Crystal, Space group, System, Theory, Result
HgCd7S8, #8, -1% biaxial strain in the (010) plane, GGA-PBEsol, longest distance from Hg to its first shell of neighbours 2.544 Å; strain normal to the (010) plane 1.180 %
Zn2Hg2CdS5, #44, -0.75% biaxial strain in the (010) plane, r²SCAN, longest distance from Hg to its first shell of neighbours 2.561 Å; strain normal to the (010) plane 0.660 %
HgCd3S2Se2, #25, +1.5% biaxial strain in the (100) plane, GGA-PBEsol, longest distance from Hg to its first shell of neighbours 2.661 Å; strain normal to the (100) plane -1.494 %
HgCd3S3Se, #6, +3% uniaxial strain along [001], GGA-PBEsol, longest distance from Hg to its first shell of neighbours 2.640 Å; mean transverse strain -1.088 %